Calculated properties

| formula | system | method | remark | result |
|---|---|---|---|---|
| bare W(110) slab | Hf(NO3)4 adsorbed on a full inhibitor layer of bis(dimethylamino)dimethylsilane (bound by SiMe2(NMe2)2 → SiC4H12N* + C2H6N*; 1.3 per nm²), 1.48 nm² periodic slab model | transition-state theory on r2SCAN+rVV10 | not checked against measurements; the adsorbed precursor is ionized, so this holds only at about one per cell; with estimated vibrations | Arrhenius activation energy of molecular desorption (250 °C) 0.85 eV; log10 of the prefactor of molecular desorption in s⁻¹ (250 °C) 17.7; log10 of the rate constant of molecular desorption in s⁻¹ (150 °C) 7.5; log10 of the rate constant of molecular desorption in s⁻¹ (250 °C) 9.5; log10 of the rate constant of molecular desorption in s⁻¹ (350 °C) 10.8 |
| a-SiO$_{2}$ (4.1 OH/nm²) | Hf(NO3)4 adsorbed on a full inhibitor layer of (dimethylamino)trimethylsilane (bound by SiMe3(NMe2) + H* → SiC3H9* + C2H7N; 2.8 per nm²), less one molecule per cell,, 1.45 nm² periodic slab model | transition-state theory on ωB97M-V//r2SCAN+rVV10 | not checked against measurements; one patch of a glass that a learned potential made; the slab has a lower form; with estimated vibrations | Arrhenius activation energy of molecular desorption (250 °C) 1.04 eV; log10 of the rate constant of molecular desorption in s⁻¹ (150 °C) 7.7; log10 of the rate constant of molecular desorption in s⁻¹ (250 °C) 10.1; log10 of the rate constant of molecular desorption in s⁻¹ (350 °C) 11.7 |